Within Boltzmann equation in r²SCAN, BaO$_{7}$Si$_{2}$Zn$_{2}$ (space group Cmcm, No. 63) is found to have a fractional contribution of intermode tunnelling to κ$_{ph}$ at T = 300 K from the phonon Boltzmann equation in r2SCAN of 11.48 %, a ratio of maximum to minimum directional lattice thermal conductivity at 300 K from the Boltzmann transport equation with the r2SCAN functional of 1.71, a 300 K lattice thermal conductivity (LTC) in the lowest-κ direction from r2SCAN Boltzmann transport calculations of 1.98 W/m-K, a r2SCAN BTE mode-averaged phonon linewidth normalized by frequency at 300 K of 2.35 % and an orientation-averaged phonon thermal conductivity at 300 K from r²SCAN Boltzmann transport calculations of 2.76 W/m-K.
Within Boltzmann equation in r²SCAN+rVV10, intermetallic SrCaSn (space group Pnma, No. 62) is found to have a fractional contribution of intermode tunnelling to κ$_{ph}$ at T = 300 K from the phonon Boltzmann equation in r2SCAN of 4.97 %, a ratio of maximum to minimum directional lattice thermal conductivity at 300 K from the Boltzmann transport equation with the r2SCAN functional of 1.23, a 300 K lattice thermal conductivity (LTC) in the lowest-κ direction from r2SCAN Boltzmann transport calculations of 1.98 W/m-K, a mean relative phonon linewidth at 300 K (dispersion-corrected r2SCAN) of 1.3 % and an orientation-averaged phonon thermal conductivity at 300 K from r²SCAN Boltzmann transport calculations of 2.17 W/m-K.
Within Boltzmann equation in r²SCAN+rVV10, Cu$_{2}$In$_{2}$STe$_{3}$ (space group C2, No. 5) is found to have a fractional contribution of intermode tunnelling to κ$_{ph}$ at T = 300 K from the phonon Boltzmann equation in r2SCAN of 1.27 %, a ratio of maximum to minimum directional lattice thermal conductivity at 300 K from the Boltzmann transport equation with the r2SCAN functional of 1.08, a 300 K lattice thermal conductivity (LTC) in the lowest-κ direction from r2SCAN Boltzmann transport calculations of 5.40 W/m-K, a r2SCAN BTE mode-averaged phonon linewidth normalized by frequency at 300 K of 1.62 % and an orientation-averaged phonon thermal conductivity at 300 K from r²SCAN Boltzmann transport calculations of 5.61 W/m-K.
InAlO3 (space group P63/mmc) was studied in Boltzmann equation in r²SCAN, where its fractional contribution of intermode tunnelling to κ$_{ph}$ at T = 300 K from the phonon Boltzmann equation in r2SCAN equals 0.96 %, its ratio of maximum to minimum directional lattice thermal conductivity at 300 K from the Boltzmann transport equation with the r2SCAN functional equals 1.15, its 300 K lattice thermal conductivity (LTC) in the lowest-κ direction from r2SCAN Boltzmann transport calculations equals 26.32 W/m-K, its r2SCAN BTE mode-averaged phonon linewidth normalized by frequency at 300 K equals 1.04 % and its mean phonon thermal conductivity at 300 K calculated with the r2SCAN functional equals 28.9 W/m-K.
Al$_{4}$TiO$_{8}$ (aluminum titanium oxide) (space group C2/m, No. 12) was studied in Boltzmann equation in r²SCAN, where its fractional contribution of intermode tunnelling to κ$_{ph}$ at T = 300 K from the phonon Boltzmann equation in r2SCAN equals 3.59 %, its κ$_{ph}$ anisotropy (most conductive over least conductive direction) at T = 300 K in r2SCAN equals 2.84, its smallest principal value of the lattice thermal conductivity tensor at 300 K calculated with the r²SCAN functional equals 10.75 W/m-K, its mean phonon Γ/ω (r2SCAN, 300 K) equals 1.4 % and its orientation-averaged phonon thermal conductivity at 300 K from r²SCAN Boltzmann transport calculations equals 18.78 W/m-K.
Within Boltzmann equation in r²SCAN+rVV10, La$_{3}$AlTe$_{6}$ (lanthanum aluminum telluride) (space group Cmc2$_{1}$, No. 36) is found to have a fractional contribution of intermode tunnelling to κ$_{ph}$ at T = 300 K from the phonon Boltzmann equation in r2SCAN of 7.62 %, a r2SCAN+rVV10 anisotropy ratio (max/min) of the lattice thermal conductivity at 300 K of 1.22, a κ$_{lat}$ along the lowest-conductivity axis (T = 300 K, r2SCAN+rVV10) of 1.36 W/m-K, a mean relative phonon linewidth at 300 K (dispersion-corrected r2SCAN) of 1.2 % and an orientation-averaged phonon thermal conductivity at 300 K from r²SCAN Boltzmann transport calculations of 1.52 W/m-K.
Within Boltzmann equation in r²SCAN, RbV$_{3}$O$_{8}$ (rubidium vanadium oxide) (space group P2$_{1}$/m, No. 11) is found to have a fractional contribution of intermode tunnelling to κ$_{ph}$ at T = 300 K from the phonon Boltzmann equation in r2SCAN of 23.00 %, a κ$_{ph}$ anisotropy (most conductive over least conductive direction) at T = 300 K in r2SCAN of 2.64, a smallest principal value of the lattice thermal conductivity tensor at 300 K calculated with the r²SCAN functional of 0.77 W/m-K, a mean phonon Γ/ω (r2SCAN, 300 K) of 3.0 % and an orientation-averaged phonon thermal conductivity at 300 K from r²SCAN Boltzmann transport calculations of 1.49 W/m-K.
Within Boltzmann equation in r²SCAN, S$_{5}$Sc$_{4}$Se (space group C2/m, No. 12) is found to have a fractional contribution of intermode tunnelling to κ$_{ph}$ at T = 300 K from the phonon Boltzmann equation in r2SCAN of 4.00 %, a ratio of maximum to minimum directional lattice thermal conductivity at 300 K from the Boltzmann transport equation with the r2SCAN functional of 3.07, a 300 K lattice thermal conductivity (LTC) in the lowest-κ direction from r2SCAN Boltzmann transport calculations of 2.70 W/m-K, a r2SCAN BTE mode-averaged phonon linewidth normalized by frequency at 300 K of 1.40 % and a mean phonon thermal conductivity at 300 K calculated with the r2SCAN functional of 5.23 W/m-K.
Cd$_{6}$SnO$_{8}$ (cadmium tin oxide) (space group Fm$\bar{3}$m, No. 225) was studied in Boltzmann equation in r²SCAN, where its fractional contribution of intermode tunnelling to κ$_{ph}$ at T = 300 K from the phonon Boltzmann equation in r2SCAN equals 10.34 %, its ratio of maximum to minimum directional lattice thermal conductivity at 300 K from the Boltzmann transport equation with the r2SCAN functional equals 1.00, its 300 K lattice thermal conductivity (LTC) in the lowest-κ direction from r2SCAN Boltzmann transport calculations equals 4.28 W/m-K, its mean phonon Γ/ω (r2SCAN, 300 K) equals 4.8 % and its mean phonon thermal conductivity at 300 K calculated with the r2SCAN functional equals 4.28 W/m-K.
S$_{3}$SeZn$_{4}$ (space group R3m, No. 160) was studied in Boltzmann equation in r²SCAN+rVV10, where its fractional contribution of intermode tunnelling to κ$_{ph}$ at T = 300 K from the phonon Boltzmann equation in r2SCAN equals 1.54 %, its ratio of maximum to minimum directional lattice thermal conductivity at 300 K from the Boltzmann transport equation with the r2SCAN functional equals 1.11, its 300 K lattice thermal conductivity (LTC) in the lowest-κ direction from r2SCAN Boltzmann transport calculations equals 17.88 W/m-K, its r2SCAN BTE mode-averaged phonon linewidth normalized by frequency at 300 K equals 1.55 % and its orientation-averaged phonon thermal conductivity at 300 K from r²SCAN Boltzmann transport calculations equals 19.14 W/m-K.
Within Boltzmann equation in r²SCAN, AlCaFO$_{4}$Sr$_{2}$ (space group Fmmm, No. 69) is found to have a fractional contribution of intermode tunnelling to κ$_{ph}$ at T = 300 K from the phonon Boltzmann equation in r2SCAN of 25.79 %, a ratio of maximum to minimum directional lattice thermal conductivity at 300 K from the Boltzmann transport equation with the r2SCAN functional of 1.05, a 300 K lattice thermal conductivity (LTC) in the lowest-κ direction from r2SCAN Boltzmann transport calculations of 2.31 W/m-K, a mean phonon Γ/ω (r2SCAN, 300 K) of 4.1 % and an orientation-averaged phonon thermal conductivity at 300 K from r²SCAN Boltzmann transport calculations of 2.37 W/m-K.
MgCd$_{2}$S$_{3}$ (magnesium cadmium sulfide) (space group Cmc2$_{1}$, No. 36) was studied in Boltzmann equation in r²SCAN, where its fractional contribution of intermode tunnelling to κ$_{ph}$ at T = 300 K from the phonon Boltzmann equation in r2SCAN equals 1.26 %, its ratio of maximum to minimum directional lattice thermal conductivity at 300 K from the Boltzmann transport equation with the r2SCAN functional equals 1.23, its 300 K lattice thermal conductivity (LTC) in the lowest-κ direction from r2SCAN Boltzmann transport calculations equals 6.02 W/m-K, its r2SCAN BTE mode-averaged phonon linewidth normalized by frequency at 300 K equals 1.40 %, its orientation-averaged phonon thermal conductivity at 300 K from r²SCAN Boltzmann transport calculations equals 6.70 W/m-K and its r2SCAN orientationally averaged lattice thermal conductivity κ$_{lat}$ for 20 nm grains at 300 K equals 1.44 W/m-K.
Mn$_{5}$O$_{8}$ (manganese oxide) (space group C2/m, No. 12) was studied in Boltzmann equation in r²SCAN, where its fractional contribution of intermode tunnelling to κ$_{ph}$ at T = 300 K from the phonon Boltzmann equation in r2SCAN equals 2.82 % and its mean phonon Γ/ω (r2SCAN, 300 K) equals 1.1 %.
AlO$_{3}$Si (space group P$\bar{3}$1m, No. 162) was studied in Boltzmann equation in r²SCAN, where its fractional contribution of intermode tunnelling to κ$_{ph}$ at T = 300 K from the phonon Boltzmann equation in r2SCAN equals 1.02 %, its ratio of maximum to minimum directional lattice thermal conductivity at 300 K from the Boltzmann transport equation with the r2SCAN functional equals 1.50, its 300 K lattice thermal conductivity (LTC) in the lowest-κ direction from r2SCAN Boltzmann transport calculations equals 45.72 W/m-K, its r2SCAN BTE mode-averaged phonon linewidth normalized by frequency at 300 K equals 0.54 % and its mean phonon thermal conductivity at 300 K calculated with the r2SCAN functional equals 61.0 W/m-K.
Within Boltzmann equation in r²SCAN, AsO$_{5}$P (space group P4$_{1}$2$_{1}$2, No. 92) is found to have a fractional contribution of intermode tunnelling to κ$_{ph}$ at T = 300 K from the phonon Boltzmann equation in r2SCAN of 4.68 %, a ratio of maximum to minimum directional lattice thermal conductivity at 300 K from the Boltzmann transport equation with the r2SCAN functional of 2.53, a 300 K lattice thermal conductivity (LTC) in the lowest-κ direction from r2SCAN Boltzmann transport calculations of 6.13 W/m-K, a r2SCAN BTE mode-averaged phonon linewidth normalized by frequency at 300 K of 1.30 % and a mean phonon thermal conductivity at 300 K calculated with the r2SCAN functional of 9.26 W/m-K.
Within Boltzmann equation in r²SCAN, SrZrO$_{3}$ (strontium zirconium oxide) (space group Pnma, No. 62) is found to have a fractional contribution of intermode tunnelling to κ$_{ph}$ at T = 300 K from the phonon Boltzmann equation in r2SCAN of 15.52 %, a ratio of maximum to minimum directional lattice thermal conductivity at 300 K from the Boltzmann transport equation with the r2SCAN functional of 1.06, a 300 K lattice thermal conductivity (LTC) in the lowest-κ direction from r2SCAN Boltzmann transport calculations of 3.67 W/m-K, a mean phonon Γ/ω (r2SCAN, 300 K) of 3.2 % and a mean phonon thermal conductivity at 300 K calculated with the r2SCAN functional of 3.76 W/m-K. When it is measured, the thermal conductivity is 0.0226 W/(cm K) (ceramic, 298.2 K, 88% dense).
Within Boltzmann equation in r²SCAN, Mg$_{2}$HgZnS$_{4}$ (magnesium mercury zinc sulfide) (space group I$\bar{4}$2m, No. 121) is found to have a fractional contribution of intermode tunnelling to κ$_{ph}$ at T = 300 K from the phonon Boltzmann equation in r2SCAN of 4.00 %, a ratio of maximum to minimum directional lattice thermal conductivity at 300 K from the Boltzmann transport equation with the r2SCAN functional of 1.49, a 300 K lattice thermal conductivity (LTC) in the lowest-κ direction from r2SCAN Boltzmann transport calculations of 2.88 W/m-K, a r2SCAN BTE mode-averaged phonon linewidth normalized by frequency at 300 K of 2.00 % and a mean phonon thermal conductivity at 300 K calculated with the r2SCAN functional of 3.82 W/m-K.
Within Boltzmann equation in r²SCAN, AgZn2AlTe4 (space group I-42m) is found to have a fractional contribution of intermode tunnelling to κ$_{ph}$ at T = 300 K from the phonon Boltzmann equation in r2SCAN of 1.82 %, a ratio of maximum to minimum directional lattice thermal conductivity at 300 K from the Boltzmann transport equation with the r2SCAN functional of 1.12, a smallest principal value of the lattice thermal conductivity tensor at 300 K calculated with the r²SCAN functional of 4.17 W/m-K, a r2SCAN BTE mode-averaged phonon linewidth normalized by frequency at 300 K of 1.35 % and an orientation-averaged phonon thermal conductivity at 300 K from r²SCAN Boltzmann transport calculations of 4.51 W/m-K.
SrZnCl$_{4}$ (strontium zinc chloride) (space group I4$_{1}$/a, No. 88) was studied in Boltzmann equation in r²SCAN+rVV10, where its fractional contribution of intermode tunnelling to κ$_{ph}$ at T = 300 K from the phonon Boltzmann equation in r2SCAN equals 16.00 %, its r2SCAN+rVV10 anisotropy ratio (max/min) of the lattice thermal conductivity at 300 K equals 1.22, its κ$_{lat}$ along the lowest-conductivity axis (T = 300 K, r2SCAN+rVV10) equals 1.29 W/m-K, its mean relative phonon linewidth at 300 K (dispersion-corrected r2SCAN) equals 3.7 % and its orientation-averaged phonon thermal conductivity at 300 K from r²SCAN Boltzmann transport calculations equals 1.48 W/m-K.
GeO$_{4}$Sr$_{2}$ (space group P2$_{1}$/c, No. 14) was studied in Boltzmann equation in r²SCAN, where its fractional contribution of intermode tunnelling to κ$_{ph}$ at T = 300 K from the phonon Boltzmann equation in r2SCAN equals 23.89 %, its κ$_{ph}$ anisotropy (most conductive over least conductive direction) at T = 300 K in r2SCAN equals 1.48, its smallest principal value of the lattice thermal conductivity tensor at 300 K calculated with the r²SCAN functional equals 1.68 W/m-K, its mean phonon Γ/ω (r2SCAN, 300 K) equals 3.4 % and its orientation-averaged phonon thermal conductivity at 300 K from r²SCAN Boltzmann transport calculations equals 2.00 W/m-K.
Within Boltzmann equation in r²SCAN, CaCu$_{2}$O$_{4}$ (calcium copper oxide) (space group I4$_{1}$/a, No. 88) is found to have a fractional contribution of intermode tunnelling to κ$_{ph}$ at T = 300 K from the phonon Boltzmann equation in r2SCAN of 1.96 %, a ratio of maximum to minimum directional lattice thermal conductivity at 300 K from the Boltzmann transport equation with the r2SCAN functional of 1.33, a 300 K lattice thermal conductivity (LTC) in the lowest-κ direction from r2SCAN Boltzmann transport calculations of 15.06 W/m-K, a r2SCAN BTE mode-averaged phonon linewidth normalized by frequency at 300 K of 0.96 % and an orientation-averaged phonon thermal conductivity at 300 K from r²SCAN Boltzmann transport calculations of 16.71 W/m-K.
Within Boltzmann equation in r²SCAN+rVV10, Mg4Te3S (space group R3m) is found to have a fractional contribution of intermode tunnelling to κ$_{ph}$ at T = 300 K from the phonon Boltzmann equation in r2SCAN of 2.12 %, a ratio of maximum to minimum directional lattice thermal conductivity at 300 K from the Boltzmann transport equation with the r2SCAN functional of 1.35, a 300 K lattice thermal conductivity (LTC) in the lowest-κ direction from r2SCAN Boltzmann transport calculations of 5.63 W/m-K, a r2SCAN BTE mode-averaged phonon linewidth normalized by frequency at 300 K of 1.15 %, an orientation-averaged phonon thermal conductivity at 300 K from r²SCAN Boltzmann transport calculations of 6.93 W/m-K and an orientationally averaged lattice contribution to the thermal conductivity for a crystallite size of 20 nm at 300 K (vdW-corrected r2SCAN) of 2.13 W/m-K.
Within Boltzmann equation in r²SCAN, Cu$_{2}$S$_{3}$SiTeZn (space group Cm, No. 8) is found to have a fractional contribution of intermode tunnelling to κ$_{ph}$ at T = 300 K from the phonon Boltzmann equation in r2SCAN of 1.70 %, a κ$_{ph}$ anisotropy (most conductive over least conductive direction) at T = 300 K in r2SCAN of 1.27, a smallest principal value of the lattice thermal conductivity tensor at 300 K calculated with the r²SCAN functional of 5.12 W/m-K, a mean phonon Γ/ω (r2SCAN, 300 K) of 2.9 % and an orientation-averaged phonon thermal conductivity at 300 K from r²SCAN Boltzmann transport calculations of 5.65 W/m-K.
Within Boltzmann equation in r²SCAN, Al$_{5}$O$_{12}$Y$_{3}$ garnet is found to have a fractional contribution of intermode tunnelling to κ$_{ph}$ at T = 300 K from the phonon Boltzmann equation in r2SCAN of 11.40 %, a ratio of maximum to minimum directional lattice thermal conductivity at 300 K from the Boltzmann transport equation with the r2SCAN functional of 1.00, a 300 K lattice thermal conductivity (LTC) in the lowest-κ direction from r2SCAN Boltzmann transport calculations of 9.63 W/m-K, a r2SCAN BTE mode-averaged phonon linewidth normalized by frequency at 300 K of 1.25 % and a mean phonon thermal conductivity at 300 K calculated with the r2SCAN functional of 9.63 W/m-K. Measurements on Al5O12Y3 (Ia-3d) find a thermal conductivity of 10.1 W/(m K) (garnet, undoped).